Computed values

β-Si3N4(0001) with 6.0 NH2/nm² and 6.0 NH/nm², band of the antisymmetric N-H stretch of weakly hydrogen-bonded NH2 bonded to Si (4 modes per cell) at the reacting site before the step N-MoF5* + N2H4 → N-MoF4(NHNH2)* + HF (earlier: MoF6 binds at N-H and loses F as HF; one surface proton had also moved), 1.5 nm² cell / r²SCAN+rVV10 (remark: such values missed their lab check in r2SCAN+rVV10; rough for a hydrogen-bonded group) / anharmonic frequency (Morse estimate): 3453 cm^-1